Relaxed structures from a DFT study of these cases:
- an N vacancy with added H near the interface of Si3N4 on the polar faces of Al0.25Ga0.75N
- an N vacancy near the interface of Si3N4 on the polar faces of Al0.25Ga0.75N

They can include metastable forms and reference structures, such as a clean host or a free molecule. Learned potentials proposed many of the starting structures, and made any amorphous part.

A periodic cell (Al20Ga55H22N145Si50, charge +2), relaxed in HSE06:
292
Lattice="11.4786 0 0 -0.4415 11.4701 0 -0.3003 -0.2072 23.7841" pbc="T T T"
H 7.315 10.31 0.028
N 10.21 1.193 0.478
N 0.051 6.626 0.535
N 9.185 4.403 0.681
N 7.005 1.973 0.806
N 3.847 2.708 0.84
N 0.762 3.517 0.844
N 6.101 5.019 0.769
N 10.577 9.676 0.839
N 4.322 11.068 0.783
N 8.319 7.367 0.928
N 5.258 8.035 0.929
N 2.137 8.895 0.86
N 1.65 0.41 0.964
N 3.112 5.8 0.968
N 7.486 10.413 1.016
Ga 8.754 2.493 1.256
Ga 10.152 7.854 1.346
Al 9.266 10.962 1.333
Ga 6.557 0.268 1.437
Ga 3.375 0.886 1.449
Al 0.419 1.671 1.367
Ga 5.703 3.183 1.409
Ga 10.962 4.866 1.404
Ga 1.801 7.045 1.385
Al 0.852 10.184 1.437
Ga 2.592 4.09 1.468
Ga 7.846 5.569 1.451
Al 4.774 6.263 1.466
Ga 3.914 9.32 1.512
Ga 7.001 8.624 1.558
N 9.241 10.932 3.249
N 0.37 1.751 3.283
N 8.806 2.511 3.264
N 10.976 4.843 3.317
N 10.115 7.836 3.306
N 0.874 10.072 3.345
N 6.543 0.199 3.384
N 3.507 0.949 3.394
N 5.676 3.317 3.366
N 2.587 4.05 3.415
N 7.839 5.542 3.376
N 4.839 6.323 3.388
N 1.744 7.108 3.383
N 3.91 9.316 3.437
N 6.963 8.608 3.467
Ga 1.699 0.441 3.924
Ga 10.111 1.236 3.95
Ga 7.012 2.008 3.934
Al 3.053 5.825 3.927
Ga 10.56 9.642 3.941
Ga 3.917 2.751 3.993
Ga 0.814 3.516 3.97
Ga 9.215 4.283 3.96
Al 6.103 5.051 3.983
Ga -0.021 6.603 4.001
Ga 8.345 7.335 3.987
Al 5.23 8.073 4.025
Al 2.15 8.849 4.009
Ga 7.469 10.428 3.981
Ga 4.359 11.138 4.042
N 1.705 0.455 5.904
N 10.11 1.22 5.908
N 7.002 1.954 5.91
N 3.909 2.747 5.938
N 0.785 3.541 5.931
N 9.265 4.296 5.917
N 6.124 5.039 5.873
N 3.01 5.841 5.861
N 8.35 7.355 5.929
N 5.209 8.125 5.91
N 2.174 8.848 5.918
N 10.548 9.644 5.898
N 7.439 10.448 5.939
N -0.02 6.555 5.958
N 4.382 11.126 5.997
Al 6.563 0.209 6.531
Ga 8.775 2.493 6.514
Ga 5.682 3.253 6.532
Ga 2.582 4.046 6.517
Al 10.996 4.799 6.53
Ga 7.888 5.555 6.506
Ga 4.787 6.314 6.513
Al 1.731 7.088 6.498
Ga 10.126 7.868 6.538
Ga 6.993 8.638 6.511
Al 3.908 9.361 6.524
Ga 3.466 0.961 6.559
Ga 0.397 1.734 6.556
Ga 0.84 10.142 6.554
Ga 9.227 10.91 6.552
N 6.553 0.213 8.441
N 11.006 4.792 8.44
N 1.73 7.09 8.403
N 3.936 9.326 8.423
N 3.434 0.999 8.528
N 0.429 1.698 8.535
N 8.773 2.495 8.464
N 5.646 3.28 8.499
N 2.625 4.004 8.486
N 7.843 5.556 8.457
N 4.838 6.31 8.48
N 10.118 7.905 8.495
N 6.967 8.618 8.47
N 0.847 10.185 8.548
N 9.231 10.904 8.519
Ga 9.212 4.3 9.021
Al 6.117 5.029 9.044
Ga -0.036 6.604 9.036
Ga 8.337 7.358 9.029
Al 5.238 8.082 9.016
Ga 4.324 11.138 9.046
Ga 10.104 1.231 9.108
Ga 6.995 1.996 9.085
Al 3.911 2.755 9.094
Ga 0.861 3.509 9.119
Ga 3.037 5.807 9.077
Ga 2.166 8.857 9.095
Ga 7.44 10.408 9.08
Al 1.73 0.456 9.16
Ga 10.564 9.673 9.207
N 5.226 8.079 10.913
N 3.913 2.767 11.004
N 9.209 4.306 10.957
N 6.138 5.001 10.95
N 2.977 5.839 11.036
N -0.025 6.644 10.993
N 8.372 7.38 10.971
N 4.277 11.056 10.994
N 1.701 0.458 11.094
N 10.085 1.288 11.061
N 7.051 1.979 11.067
N 0.837 3.494 11.13
N 2.189 8.81 11.083
N 7.442 10.411 11.053
N 10.553 9.717 11.307
Ga 10.984 4.841 11.501
Ga 7.873 5.6 11.546
Ga 4.793 6.27 11.547
Ga 6.988 8.603 11.54
Al 3.947 9.279 11.547
Ga 6.476 0.17 11.579
Al 0.366 1.71 11.649
Al 8.798 2.569 11.57
Ga 5.681 3.225 11.617
Al 1.689 7.07 11.634
Ga 3.496 0.971 11.692
Ga 10.103 7.871 11.711
Ga 2.618 4.055 11.771
Ga 0.953 10.138 11.832
Ga 9.132 11.035 11.762
H 0.258 1.522 13.232
H 3.78 1.142 13.29
N 6.092 0.007 13.414
N 8.958 2.948 13.382
N 10.809 5.206 13.442
N 6.976 8.282 13.441
N 8.131 5.777 13.48
N 5.016 6.111 13.46
N 1.419 7.175 13.536
N 4.083 8.728 13.537
N 5.572 3.146 13.728
N 2.955 4.303 13.659
N 9.023 0.009 13.811
N 1.58 9.873 13.794
H -0.001 4.545 13.891
Si 9.18 4.55 13.93
H 4.321 9.675 13.883
H 6.543 3.383 13.952
Si 8.339 7.385 13.989
Si 5.485 7.619 14.034
Si -0.172 6.802 14.089
Si 4.56 4.651 14.215
Si 2.412 8.427 14.187
H 0.468 2.662 14.293
Si 5.583 1.348 14.421
H 9.317 10.992 14.366
Si 6.953 11.211 14.475
Si 8.841 1.728 14.566
N 0.562 3.412 14.992
N 7.253 1.399 15.127
Si 2.188 3.909 15.114
Si 0.909 10.609 15.115
N 1.525 0.801 15.394
N 10.69 10.627 15.531
N 9.225 4.32 15.593
N 8.523 7.914 15.645
N 3.365 2.743 15.701
N 5.709 7.657 15.746
N 4.655 0.473 15.756
N 10.111 1.831 15.76
N -0.374 6.806 15.832
N 6.588 10.189 15.768
N 2.801 7.973 15.95
Si 10.628 3.446 16.02
N 4.705 4.827 15.954
H 2.292 7.08 16
Si -0.1 0.793 16.142
Si 3.026 1.182 16.145
H 9.061 5.1 16.214
N 1.96 5.296 16.255
Si 7.055 8.617 16.268
Si 9.824 7.594 16.744
N 1.304 9.978 16.74
Si 4.545 3.321 16.833
Si 4.413 7.908 16.769
Si 5.281 10.89 16.757
H 6.43 2.048 16.929
Si 0.472 5.721 17.027
Si 3.461 5.346 17.09
Si -0.35 10.189 17.158
N 4.214 9.562 17.287
N 11.08 4.202 17.46
Si 2.522 9.208 17.541
N 5.693 2.345 17.572
H 6.826 6.036 17.673
N 2.597 1.335 17.79
N 10.307 8.91 17.788
N -0.127 0.301 17.859
N 9.411 6.425 17.911
N 4.027 6.702 17.943
N 6.824 0.11 18.027
N 7.089 8.767 17.983
N 3.498 3.97 18.058
H 1.999 0.619 18.172
N 0.608 6.757 18.421
H 8.726 2.141 18.599
Si 7.94 5.983 18.637
Si 7.367 10.363 18.728
Si 2.688 2.697 18.813
Si 10.07 3.88 18.914
Si 5.879 1.28 19.019
N 9.671 2.202 18.964
N 8.372 4.426 19.194
Si 10.572 6.511 19.221
N 2.117 8.846 19.213
Si 10.376 0.678 19.288
N 8.98 10.671 19.34
Si 10.105 9.294 19.496
Si 6.515 8.119 19.565
Si 4.28 6.271 19.692
N 4.974 -0.096 19.804
N 1.326 3.018 19.837
Si 1.599 7.253 19.803
N 10.953 4.976 19.913
N 3.868 2.257 19.952
N 5.424 4.898 20.012
N 2.568 5.855 20.115
N 7.508 6.851 20.081
N 4.9 7.923 20.098
N 6.418 2.48 20.218
N 9.894 7.765 20.156
N 6.649 9.744 20.163
Si 7.121 4.05 20.299
N 2.145 0.314 20.371
N -0.027 9.884 20.444
Si 1.136 4.644 20.48
Si 1.718 10.065 20.467
Si 4.911 3.357 20.617
Si 3.782 0.709 20.669
Si 4.792 9.733 20.666
Si 1.134 1.59 20.927
N 10.996 0.924 21.001
H -0.389 10.699 20.957
Si 8.699 7.357 21.321
H 0.147 8.21 21.344
N 0.696 7.352 21.389
N 3.147 9.881 21.534
Si 7.273 10.082 21.771
N 8.383 0.264 22.021
N 7.354 4.322 22.031
N 0.778 4.819 22.182
N 9.555 6.016 22.204
N 8.206 8.728 22.162
N 4.083 0.932 22.337
N 4.513 3.634 22.263
N 5.541 10.138 22.253
H 7.579 0.808 22.351
Si 9.817 1.243 22.397
N 1.679 2.29 22.404
N 10.118 3.024 22.383
H 5.465 6.126 22.39
Si -0.162 6.228 22.506
Si 8.966 4.393 22.696
Si 5.769 4.741 22.804
Si 4.067 10.821 22.825
Si 3.434 2.402 22.909
Si 0.376 3.34 22.909
H 1.909 8.679 23.625
H 10.236 9.454 23.602
H 7.963 7.321 23.703
H 4.986 7.879 23.694

A periodic cell (Al20Ga55H22N145Si50, charge +1, net moment 1 μB), relaxed in HSE06:
292
Lattice="11.4786 0 0 -0.4415 11.4701 0 -0.3003 -0.2072 23.7841" pbc="T T T"
H 7.291 10.318 0.016
N 10.195 1.2 0.472
N 0.036 6.631 0.534
N 9.173 4.409 0.676
N 6.989 1.98 0.802
N 3.831 2.713 0.83
N 0.749 3.521 0.835
N 6.088 5.027 0.764
N 2.118 8.9 0.849
N 10.558 9.681 0.831
N 4.306 11.072 0.764
N 8.303 7.373 0.919
N 5.24 8.041 0.918
N 1.632 0.415 0.961
N 3.095 5.805 0.968
N 7.468 10.419 1.004
Ga 8.741 2.498 1.241
Ga 10.136 7.858 1.336
Al 9.247 10.969 1.319
Ga 6.536 0.273 1.421
Ga 3.361 0.891 1.431
Al 0.401 1.678 1.357
Ga 5.685 3.191 1.396
Ga 10.95 4.871 1.394
Ga 7.832 5.573 1.442
Ga 1.783 7.051 1.377
Al 0.833 10.189 1.427
Ga 2.576 4.092 1.458
Al 4.759 6.267 1.455
Ga 6.984 8.631 1.545
Ga 3.896 9.329 1.495
N 9.22 10.938 3.239
N 0.35 1.757 3.276
N 8.787 2.517 3.255
N 10.958 4.848 3.31
N 10.094 7.841 3.299
N 0.851 10.076 3.336
N 6.52 0.204 3.371
N 3.487 0.954 3.381
N 5.654 3.321 3.356
N 2.567 4.053 3.408
N 7.82 5.547 3.368
N 4.818 6.329 3.378
N 1.723 7.113 3.376
N 3.888 9.322 3.423
N 6.942 8.614 3.455
Ga 1.679 0.447 3.913
Ga 10.09 1.242 3.941
Ga 6.991 2.014 3.922
Ga 9.197 4.287 3.95
Al 3.032 5.829 3.917
Ga 10.537 9.647 3.933
Ga 3.896 2.754 3.984
Ga 0.794 3.521 3.965
Al 6.081 5.055 3.971
Ga -0.042 6.608 3.994
Ga 8.323 7.342 3.978
Al 5.206 8.079 4.011
Al 2.129 8.853 3.999
Ga 7.446 10.436 3.967
Ga 4.337 11.143 4.031
N 1.682 0.459 5.895
N 10.087 1.226 5.899
N 6.979 1.96 5.9
N 3.884 2.749 5.93
N 0.761 3.545 5.926
N 9.244 4.301 5.907
N 6.096 5.042 5.859
N 2.984 5.845 5.852
N 8.323 7.361 5.922
N 5.178 8.13 5.894
N 2.148 8.851 5.907
N 10.522 9.65 5.891
N 7.413 10.458 5.925
N -0.045 6.561 5.951
N 4.357 11.13 5.986
Al 6.535 0.216 6.525
Ga 8.751 2.498 6.508
Ga 5.657 3.256 6.526
Ga 2.558 4.05 6.514
Al 10.974 4.805 6.528
Ga 7.861 5.554 6.49
Ga 4.761 6.318 6.504
Al 1.707 7.093 6.496
Ga 10.102 7.874 6.534
Ga 6.96 8.649 6.494
Al 3.88 9.367 6.517
Ga 0.817 10.147 6.547
Ga 9.2 10.917 6.543
Ga 3.441 0.964 6.558
Ga 0.374 1.738 6.554
N 6.522 0.221 8.434
N 10.983 4.802 8.437
N 7.811 5.549 8.434
N 1.702 7.094 8.399
N 6.922 8.633 8.446
N 3.9 9.332 8.411
N 3.405 0.998 8.526
N 0.402 1.701 8.532
N 8.747 2.504 8.456
N 5.617 3.282 8.49
N 2.599 4.004 8.479
N 4.81 6.313 8.469
N 10.085 7.911 8.493
N 0.821 10.188 8.536
N 9.199 10.914 8.507
Ga 9.189 4.309 9.018
Al 6.087 5.03 9.041
Ga -0.059 6.613 9.048
Ga 8.282 7.36 8.982
Al 5.196 8.088 9.01
Ga 10.075 1.24 9.109
Ga 6.969 2.002 9.086
Al 3.884 2.754 9.094
Ga 0.835 3.513 9.124
Ga 3.009 5.808 9.079
Ga 2.138 8.86 9.107
Ga 7.408 10.416 9.075
Ga 4.295 11.136 9.056
Al 1.701 0.454 9.167
Ga 10.538 9.693 9.192
N 6.111 4.999 10.945
N 8.281 7.381 10.904
N 5.171 8.081 10.899
N 3.887 2.759 10.998
N 9.193 4.323 10.951
N 2.948 5.832 11.027
N -0.063 6.679 11.018
N 7.409 10.419 11.043
N 4.25 11.05 11.001
N 1.664 0.443 11.097
N 10.053 1.3 11.057
N 7.031 1.988 11.063
N 0.81 3.498 11.127
N 2.159 8.808 11.083
N 10.521 9.737 11.287
Ga 10.967 4.861 11.518
Ga 7.845 5.608 11.54
Ga 6.923 8.615 11.527
Ga 6.445 0.179 11.588
Al 0.338 1.709 11.648
Al 8.776 2.59 11.578
Ga 5.651 3.223 11.621
Ga 4.763 6.27 11.552
Ga 9.998 7.909 11.578
Al 3.907 9.273 11.589
Ga 3.459 0.965 11.702
Al 1.683 7.074 11.676
Ga 2.597 4.051 11.779
Ga 9.095 11.047 11.768
Ga 0.933 10.114 11.877
H 0.218 1.516 13.228
H 3.694 1.117 13.287
N 6.085 0.041 13.423
N 8.942 2.994 13.386
N 8.185 5.852 13.445
N 6.859 8.317 13.416
N 10.854 5.207 13.461
N 5.003 6.099 13.454
N 1.572 7.076 13.57
N 4.051 8.719 13.558
N 5.564 3.143 13.721
N 2.947 4.259 13.656
H 10.544 7.759 13.659
N 9.012 0.034 13.8
N 1.532 9.783 13.821
H 6.537 3.383 13.935
H 0.004 4.488 13.875
Si 9.196 4.606 13.937
Si 8.271 7.497 13.905
H 4.298 9.65 13.93
Si 5.426 7.617 14.049
Si 4.543 4.643 14.212
Si 0.034 6.722 14.193
H 0.458 2.634 14.312
Si 2.433 8.359 14.33
H 9.31 11.022 14.358
Si 5.59 1.365 14.454
Si 6.947 11.229 14.483
Si 8.834 1.76 14.565
N 0.56 3.385 15.005
N 7.255 1.42 15.139
Si 2.186 3.887 15.129
Si 0.902 10.598 15.115
N 1.532 0.801 15.372
N 10.677 10.646 15.526
N 9.229 4.35 15.597
N 8.541 7.94 15.593
N 3.383 2.733 15.705
N 4.661 0.469 15.771
N 10.1 1.844 15.758
N 5.715 7.662 15.75
N 6.597 10.201 15.771
N 4.705 4.832 15.94
N -0.332 6.761 15.884
Si 10.625 3.458 16.03
N 2.837 8.051 16.016
Si -0.098 0.808 16.128
Si 3.027 1.176 16.149
H 9.083 5.126 16.228
N 1.954 5.242 16.253
Si 7.065 8.619 16.254
Si 9.835 7.588 16.712
N 1.297 10.021 16.747
Si 4.54 3.343 16.845
Si 4.403 7.935 16.765
Si 5.279 10.875 16.78
H 6.424 2.063 16.926
Si 0.515 5.715 17.047
Si 3.453 5.397 17.053
Si -0.353 10.205 17.152
N 4.262 9.581 17.386
N 11.076 4.198 17.477
Si 2.525 9.163 17.453
N 5.695 2.361 17.578
H 6.817 6.044 17.669
N -0.142 0.319 17.85
N 2.585 1.365 17.787
N 10.312 8.909 17.767
N 9.401 6.438 17.896
N 6.854 0.127 18.025
N 4.072 6.7 17.95
N 7.117 8.769 17.973
N 3.5 4.009 18.056
H 2.033 0.63 18.199
N 0.613 6.739 18.448
H 8.73 2.14 18.558
Si 7.936 5.993 18.625
Si 7.382 10.365 18.716
Si 2.68 2.736 18.8
Si 10.063 3.881 18.918
Si 5.91 1.286 19.011
N 9.651 2.204 18.98
N 8.363 4.436 19.188
Si 10.564 6.51 19.209
N 2.117 8.842 19.18
Si 10.372 0.683 19.278
N 8.99 10.668 19.337
Si 6.512 8.127 19.547
Si 10.114 9.291 19.474
Si 4.282 6.279 19.675
N 4.988 -0.061 19.803
N 1.308 3.035 19.827
Si 1.607 7.267 19.8
N 10.931 4.981 19.927
N 3.828 2.294 19.971
N 5.428 4.907 20.025
N 2.571 5.865 20.128
N 7.505 6.86 20.073
N 9.896 7.768 20.148
N 4.906 7.93 20.105
N 6.649 9.752 20.148
N 6.409 2.491 20.22
Si 7.109 4.066 20.291
N 2.144 0.322 20.353
N -0.02 9.888 20.417
Si 1.726 10.065 20.417
Si 1.129 4.661 20.472
Si 4.904 3.367 20.614
Si 4.792 9.743 20.64
Si 3.779 0.732 20.65
Si 1.134 1.6 20.907
H -0.381 10.697 20.938
N 10.996 0.932 20.995
Si 8.694 7.368 21.307
H 0.149 8.224 21.349
N 0.696 7.366 21.403
N 3.149 9.891 21.506
Si 7.268 10.087 21.754
N 8.381 0.27 22.007
N 7.349 4.331 22.029
N 0.771 4.829 22.182
N 9.546 6.029 22.205
N 8.203 8.736 22.158
N 5.539 10.149 22.239
H 7.572 0.82 22.313
N 4.072 0.94 22.327
N 4.511 3.642 22.266
Si 9.813 1.252 22.376
N 1.67 2.297 22.394
N 10.109 3.031 22.378
H 5.46 6.139 22.391
Si -0.169 6.239 22.496
Si 8.958 4.404 22.687
Si 5.763 4.751 22.793
Si 4.059 10.826 22.798
Si 3.424 2.411 22.894
Si 0.368 3.347 22.896
H 1.883 8.681 23.614
H 10.213 9.456 23.593
H 7.951 7.326 23.693
H 4.97 7.883 23.683

A periodic cell (Al20Ga55H22N145Si50, charge +1, net moment 1 μB), relaxed in HSE06:
292
Lattice="11.4786 0 0 -0.4415 11.4701 0 -0.3003 -0.2072 23.7841" pbc="T T T"
H 7.313 10.309 0.022
N 10.209 1.194 0.475
N 0.05 6.626 0.535
N 9.185 4.403 0.679
N 7.004 1.973 0.805
N 3.844 2.708 0.834
N 0.762 3.517 0.838
N 6.102 5.02 0.767
N 10.575 9.675 0.834
N 4.319 11.068 0.771
N 8.318 7.367 0.923
N 5.257 8.035 0.921
N 2.135 8.893 0.852
N 1.648 0.409 0.964
N 3.111 5.799 0.971
N 7.485 10.413 1.01
Ga 8.756 2.492 1.244
Ga 10.152 7.852 1.338
Al 9.264 10.963 1.323
Ga 6.552 0.267 1.424
Ga 3.376 0.886 1.436
Al 0.417 1.672 1.358
Ga 5.7 3.184 1.398
Ga 10.963 4.866 1.396
Ga 7.846 5.567 1.444
Ga 1.798 7.045 1.377
Al 0.85 10.182 1.429
Ga 2.59 4.087 1.46
Al 4.776 6.262 1.458
Ga 7 8.624 1.549
Ga 3.913 9.322 1.499
N 9.24 10.93 3.243
N 0.369 1.749 3.277
N 8.805 2.509 3.257
N 10.976 4.84 3.312
N 10.114 7.834 3.302
N 0.872 10.068 3.338
N 6.54 0.197 3.374
N 3.507 0.947 3.385
N 5.675 3.314 3.359
N 2.587 4.046 3.409
N 7.839 5.54 3.371
N 4.84 6.321 3.38
N 1.743 7.106 3.377
N 3.909 9.314 3.426
N 6.962 8.606 3.459
Ga 1.699 0.44 3.914
Ga 10.11 1.235 3.943
Ga 7.011 2.006 3.925
Al 3.053 5.822 3.917
Ga 10.558 9.64 3.935
Ga 3.917 2.747 3.987
Ga 0.815 3.513 3.964
Ga 9.216 4.279 3.952
Al 6.102 5.048 3.975
Ga -0.021 6.6 3.995
Ga 8.344 7.334 3.981
Al 5.228 8.071 4.016
Al 2.15 8.846 4
Ga 7.466 10.428 3.971
Ga 4.358 11.136 4.035
N 1.706 0.451 5.895
N 10.109 1.217 5.901
N 7.002 1.95 5.903
N 3.909 2.741 5.932
N 0.786 3.535 5.925
N 9.266 4.292 5.909
N 6.122 5.034 5.864
N 3.011 5.835 5.851
N 8.349 7.353 5.925
N 5.205 8.121 5.899
N 2.175 8.843 5.907
N 10.547 9.641 5.894
N 7.436 10.447 5.929
N -0.02 6.551 5.953
N 4.381 11.122 5.989
Al 6.56 0.207 6.529
Ga 8.774 2.489 6.51
Ga 5.682 3.249 6.53
Ga 2.583 4.041 6.513
Al 10.997 4.792 6.523
Ga 7.886 5.548 6.497
Ga 4.787 6.31 6.508
Al 1.735 7.084 6.491
Ga 10.127 7.864 6.536
Ga 6.987 8.638 6.502
Al 3.906 9.358 6.52
Ga 0.844 10.139 6.546
Ga 9.223 10.909 6.545
Ga 3.465 0.956 6.56
Ga 0.398 1.727 6.554
N 6.549 0.209 8.439
N 11.009 4.783 8.429
N 7.842 5.546 8.443
N 1.739 7.084 8.391
N 3.931 9.322 8.414
N 3.434 0.99 8.528
N 0.429 1.687 8.531
N 8.772 2.493 8.458
N 5.647 3.275 8.495
N 2.627 3.994 8.478
N 4.841 6.303 8.473
N 10.12 7.9 8.497
N 6.955 8.619 8.456
N 0.854 10.18 8.532
N 9.225 10.904 8.509
Ga 9.215 4.298 9.02
Al 6.119 5.023 9.048
Ga -0.02 6.59 9.022
Ga 8.319 7.354 9.003
Al 5.227 8.078 9.017
Ga 10.1 1.23 9.111
Ga 6.994 1.991 9.09
Al 3.913 2.746 9.096
Ga 0.864 3.498 9.119
Ga 3.041 5.797 9.079
Ga 2.167 8.849 9.105
Ga 7.435 10.405 9.083
Ga 4.323 11.126 9.058
Al 1.731 0.444 9.167
Ga 10.571 9.688 9.186
N 8.352 7.387 10.933
N 5.207 8.071 10.906
N 3.918 2.752 11
N 9.22 4.31 10.951
N 6.151 4.995 10.953
N 2.985 5.819 11.027
N -0.003 6.633 10.985
N 4.275 11.039 11.003
N 1.695 0.434 11.097
N 10.078 1.288 11.06
N 7.054 1.976 11.066
N 0.841 3.477 11.119
N 2.186 8.796 11.08
N 7.436 10.407 11.052
N 10.56 9.729 11.274
Ga 10.998 4.831 11.512
Ga 7.887 5.611 11.55
Ga 10.107 7.883 11.533
Ga 6.961 8.602 11.546
Ga 6.47 0.167 11.595
Al 0.366 1.694 11.648
Al 8.797 2.579 11.58
Ga 5.682 3.218 11.627
Ga 4.797 6.259 11.556
Al 3.934 9.26 11.591
Ga 3.488 0.957 11.702
Al 1.719 7.057 11.668
Ga 2.622 4.038 11.778
Ga 9.122 11.033 11.77
Ga 0.963 10.107 11.877
H 0.24 1.504 13.227
H 3.72 1.114 13.29
H 9.347 8.307 13.279
N 6.092 0.027 13.427
N 8.938 2.988 13.387
N 10.872 5.164 13.447
N 8.233 5.875 13.448
N 6.847 8.3 13.432
N 5.009 6.086 13.46
N 1.554 7.08 13.56
N 4.044 8.706 13.561
N 5.571 3.136 13.726
N 2.95 4.254 13.657
N 9.017 0.026 13.805
N 1.535 9.785 13.823
H 0.027 4.46 13.878
Si 9.208 4.601 13.934
H 4.292 9.637 13.934
H 6.542 3.375 13.95
Si 8.25 7.501 13.965
Si -0.013 6.731 14.133
Si 5.416 7.608 14.057
Si 4.545 4.633 14.217
H 0.467 2.619 14.321
Si 2.423 8.357 14.335
H 9.316 11.02 14.367
Si 5.591 1.353 14.454
Si 6.952 11.218 14.492
Si 8.832 1.755 14.567
N 0.565 3.372 15.012
N 7.255 1.411 15.144
Si 2.187 3.884 15.13
Si 0.898 10.595 15.117
N 1.53 0.796 15.375
N 10.674 10.643 15.527
N 9.232 4.345 15.593
N 8.505 7.918 15.644
N 3.382 2.729 15.707
N 4.659 0.464 15.772
N 10.098 1.841 15.76
N 5.698 7.657 15.76
N 6.592 10.194 15.783
N 4.704 4.827 15.945
N -0.355 6.777 15.85
Si 10.626 3.453 16.03
N 2.825 8.049 16.019
Si -0.099 0.805 16.131
Si 3.026 1.172 16.151
H 9.085 5.124 16.221
N 1.952 5.245 16.247
Si 7.043 8.612 16.279
Si 9.826 7.587 16.72
N 1.29 10.018 16.749
Si 4.538 3.338 16.848
Si 4.388 7.931 16.771
Si 5.274 10.872 16.786
H 6.421 2.057 16.93
Si 0.507 5.728 17.025
Si 3.447 5.391 17.056
Si -0.36 10.201 17.154
N 4.252 9.579 17.389
N 11.076 4.204 17.471
Si 2.517 9.164 17.457
N 5.692 2.355 17.581
H 6.819 6.045 17.677
N 2.587 1.358 17.789
N 10.305 8.908 17.772
N -0.144 0.316 17.852
N 9.406 6.432 17.904
N 6.851 0.123 18.032
N 4.062 6.696 17.955
N 7.101 8.767 17.991
N 3.495 4.003 18.058
H 2.034 0.623 18.2
N 0.611 6.744 18.434
H 8.731 2.143 18.57
Si 7.939 5.991 18.632
Si 7.377 10.363 18.727
Si 2.68 2.729 18.803
Si 10.068 3.883 18.915
Si 5.908 1.282 19.016
N 9.657 2.205 18.98
N 8.366 4.433 19.191
Si 10.57 6.51 19.21
N 2.115 8.841 19.184
Si 10.372 0.682 19.28
N 8.987 10.668 19.343
Si 10.113 9.29 19.48
Si 6.51 8.122 19.562
Si 4.28 6.275 19.678
N 4.989 -0.067 19.81
N 1.309 3.029 19.83
Si 1.607 7.263 19.793
N 10.939 4.981 19.925
N 3.831 2.289 19.974
N 5.429 4.903 20.027
N 2.567 5.859 20.125
N 7.508 6.856 20.083
N 4.904 7.924 20.114
N 6.411 2.487 20.223
N 9.899 7.765 20.152
N 6.649 9.749 20.161
Si 7.113 4.062 20.294
N 2.146 0.317 20.358
N -0.02 9.886 20.424
Si 1.726 10.061 20.424
Si 1.133 4.657 20.472
Si 4.906 3.363 20.616
Si 4.792 9.738 20.65
Si 3.78 0.727 20.656
Si 1.137 1.595 20.911
H -0.381 10.696 20.942
N 10.998 0.928 20.998
Si 8.7 7.364 21.313
H 0.151 8.218 21.346
N 0.699 7.361 21.398
N 3.15 9.886 21.515
Si 7.271 10.083 21.764
N 8.385 0.267 22.017
N 7.356 4.325 22.032
N 0.777 4.824 22.183
N 9.553 6.024 22.209
N 8.208 8.732 22.165
N 5.542 10.143 22.248
H 7.578 0.816 22.331
N 4.077 0.935 22.332
N 4.518 3.638 22.27
Si 9.82 1.247 22.38
N 1.676 2.292 22.397
N 10.117 3.027 22.382
H 5.468 6.133 22.395
Si -0.162 6.235 22.496
Si 8.966 4.399 22.689
Si 5.771 4.745 22.796
Si 4.064 10.822 22.805
Si 3.431 2.406 22.898
Si 0.376 3.343 22.899
H 1.902 8.676 23.616
H 10.229 9.451 23.596
H 7.966 7.32 23.698
H 4.987 7.879 23.686
